First-principles data

1. GaInO3 (R3c), +3% axial strain in the [0001] direction: MACE-MPA-0 (machine-learned potential) energy relative to the unstrained cell 5.953 meV/atom, uniaxial stress, positive in tension 5.581 GPa
2. Ga3Co2Ir (P4/mmm), pressurized to 9 GPa: PBEsol change in volume -3.771 %
3. ordered PtS0.2SeTe0.8 (P3m1), biaxially strained by -3% in the (0001) plane: PBE+D3(BJ) strain normal to the (0001) plane 4.818 %
4. BiSbTe3 (P2/m), +2% axial strain in the [010] direction: vdW-DF-cx (remark: doubtful: the gap is so narrow that the bands may be crossed or inverted) theoretical smallest direct gap 0.110 eV
5. LaScTa2S8 (Cm): PBE volume 24.6 Å³/atom
6. zinc germanium nitride (P-6m2): rev-vdW-DF2 lattice constant a 3.298 Å, lattice constant c 5.553 Å, density 5.271 g/cm³, mean distance to the nearest neighbour 1.904 Å
7. CdZn5S3Se3 (P3m1), +1.5% shear strain between [1-100] and [11-20]: PBE hole mass (harmonic mean over directions) 0.337 m_e, energy relative to the unstrained cell 0.477 meV/atom, shear stress 0.450 GPa
8. CdSnS2 (P4mm): rev-vdW-DF2 lattice constant a 5.030 Å, lattice constant c 3.852 Å, density 5.030 g/cm³, mean distance to the nearest neighbour 2.644 Å